DFT results

amorphous SiO2 surface at a coverage of 4.1 OH per nm², C atom (in C4H12N, which has no bond to the surface; bonded to 3 H and C; one of 3 alike) of reacted tBuNH2 (turned into C4H12N (with H from the slab, with no bond to the surface)), adsorbed at an areal density of 0.69/nm² / r2SCAN+rVV10 (remark: one small patch, and a learned potential made the glass; the surface is metastable, as it has a lower form; other products may be lower) / bond length C-H 1.09 Å / bond length C-C 1.52 Å / height above the adsorbate-free surface's top heavy atom -0.1 Å